Calculated properties

Calculations on gaseous NiHBrCl2 with r2SCAN-D4//ωB97X-D3(BJ) (remark: spin-contaminated; a species has a lower, rearranged form) yield an E(triplet) − E(singlet) of -0.3 kJ/mol.
With ωB97M-V//ωB97X-D3(BJ), we obtain for gaseous RuO(CH3O)F3 an E(triplet) − E(singlet) of 36.0 kJ/mol.